Simulation summary

BEEF-vdW gives TiMo3 in Fm-3m (+1% biaxial strain in the (111) plane) a D(E) averaged from about 0.2 eV below to about 0.2 eV above EF of 0.835 states/eV per atom, a ⟨vF⟩ of 5.412 10⁵ m/s, a strain energy of 2.330 meV/atom and a mean in-plane stress σ∥ (positive = tensile) of 2.688 GPa. rMS-RPBEl gives Ti2Ag3 in I4/mmm a D(E) averaged from about 0.2 eV below to about 0.2 eV above EF of 0.651 states/eV per atom, a spin polarization near the Fermi level of 3.69 % and a maximum local spin moment of 0.816 Bohr magnetons. AM05 predicts that SrPdCu4 in P-6m2 (-1.5% biaxial strain in the (0001) plane) (remark: doubtful: the k-mesh, or the interpolation on it, may be too coarse) has a D(E) averaged from about 0.2 eV below to about 0.2 eV above EF of 0.285 states/eV per atom. mBEEF predicts that TiCoCu in I4mm has a D(E) averaged from about 0.2 eV below to about 0.2 eV above EF of 0.580 states/eV per atom, a ⟨vF⟩ of 2.852 10⁵ m/s, a spin polarization near the Fermi level of -47.11 % and a maximum local spin moment of 1.212 Bohr magnetons. vdW-DF3-opt1 gives Cu2CdSnSeTe3 in Cm a D(E) averaged from about 0.2 eV below to about 0.2 eV above EF of 0.074 states/eV per atom. PBEsol+SOC gives NbMo2Se4Te2 in P-6m2 a D(E) averaged from about 0.2 eV below to about 0.2 eV above EF of 0.430 states/eV per atom, a maximum local spin moment of 0.178 Bohr magnetons and a largest single-atom μ_orb (magnitude) of 0.009 Bohr magnetons. PBEsol gives famatinite-type Cu3AsSe4 a D(E) averaged from about 0.2 eV below to about 0.2 eV above EF of 0.332 states/eV per atom. PBEsol gives T′-lanthanum cuprate in I4/mmm (+3.6% shear strain between [001] and [110]) a D(E) averaged from about 0.2 eV below to about 0.2 eV above EF of 0.146 states/eV per atom, a strain energy of 2.691 meV/atom and a tangential stress of 1.708 GPa. LDA gives LaO2 in Fm-3m a D(E) averaged from about 0.2 eV below to about 0.2 eV above EF of 1.694 states/eV per atom and a ⟨vF⟩ of 1.838 10⁵ m/s. r²SCAN gives Co5Pd4Ni in P3m1 (-1% uniaxial strain along [1-100]) a D(E) averaged from about 0.2 eV below to about 0.2 eV above EF of 0.843 states/eV per atom, a spin polarization near the Fermi level of -68.16 % and a maximum local spin moment of 2.112 Bohr magnetons. WC gives ordered NiGe0.25Si0.75 in P4mm a D(E) averaged from about 0.2 eV below to about 0.2 eV above EF of 0.299 states/eV per atom. rSCAN predicts that ordered Hf2In0.5Ga0.5 in Cmmm (+2.4% uniaxial strain along [010]) has a D(E) averaged from about 0.2 eV below to about 0.2 eV above EF of 0.357 states/eV per atom. HSE06 predicts that W2MoCo3 in Pmm2 (at 3 GPa) has a D(E) averaged from about 0.2 eV below to about 0.2 eV above EF of 0.607 states/eV per atom. r²SCAN gives Sc2SnSe in Cmcm a D(E) averaged from about 0.2 eV below to about 0.2 eV above EF of 0.518 states/eV per atom. r2SCAN+rVV10 predicts that Ti2NbSiGe5 in C2 has a D(E) averaged from about 0.2 eV below to about 0.2 eV above EF of 0.311 states/eV per atom. PBEsol+SOC predicts that Co2IrNi3Ga2 in P-4m2 (+1.5% biaxial strain in the (001) plane) has a D(E) averaged from about 0.2 eV below to about 0.2 eV above EF of 1.017 states/eV per atom, a maximum local spin moment of 1.495 Bohr magnetons and a largest single-atom μ_orb (magnitude) of 0.099 Bohr magnetons.